{"compound": "YPtGe2", "space_group": "Immm", "system": "r2SCAN structure, axes a < b < c", "method": "r²SCAN+SOC + Boltzmann transport with a constant relaxation time", "remark": "the same calculation in r2SCAN missed its lab check on Hall coefficients for a constant mean free path; so anisotropic that a polycrystal's value can lie far from the mean", "295 K ordinary Hall coeff. (low field, B along a, − for electrons, + for holes) [×10⁻¹⁰ m³/C]": 14.7, "ordinary RH (B ∥ b, B → 0, 295 K) [×10⁻¹⁰ m³/C]": 5.16, "low-field ordinary Hall coefficient RH at 295 K for B ∥ c [×10⁻¹⁰ m³/C]": 7.37, "ordinary RH at 295 K (low-field limit, directional average, negative if electron-like) [×10⁻¹⁰ m³/C]": 9.08}